When the (001) face of Li2Pt3B (P4332, No. 212) (10.1 Å thick) is calculated with DFT (LDA), the electronic density of states near the Fermi level (within about 0.2 eV) is 0.267 states/eV per atom.

We ran DFT-PBEsol on a (10-10) thin film of titanium (Ti) (roughly 14 Å in thickness, outermost Ti sites occupied by Nb) and found that its electronic density of states near the Fermi level (within about 0.2 eV) is 1.266 states/eV per atom and its highest spin moment of any atom is 0.003 μ_B.